## PdPt₂Au₂Ag (Amm2, orthorhombic)
WC results
remark: doubtful: it includes the strain energy of another functional's geometry
ΔE_mix vs. Amm2 Pt₃Au₂Ag and Amm2 Pd₃Au₂Ag: 6.455 meV atom⁻¹